[AM05] GaCu2Rh in P4/mmm: D(E) averaged from about 0.2 eV below to about 0.2 eV above EF = 0.227 states/eV per atom, ⟨vF⟩ = 6.682 10⁵ m/s
[r²SCAN] CuMoTi in P4/nmm, +1.5% equibiaxial strain in (100), other strain components zero: electron-phonon coupling constant λ = 0.268, electron mean free path at 300 K = 9.407 nm